DFT results

Within r2SCAN+rVV10, the band of the O-H stretch of hydrogen-bonded OH bonded to Hf and Si (one mode per cell) at the reacting site before the step O-HfCl3* + glycol → O-HfCl2(OCH2CH2OH)* + HCl (earlier: HfCl4 binds at O-H and loses Cl as HCl) on α-cristobalite SiO2(101) surface with 4.9 single silanol groups per nm² (simulation cell of 1.6 nm²) is found to have an average length of the stretching bonds of 0.978 Å, a Cartesian harmonic force constant k coupling the two atoms along their bond of 42.9 eV/Å² and a H-bond length d(H···O) of 2.15 Å.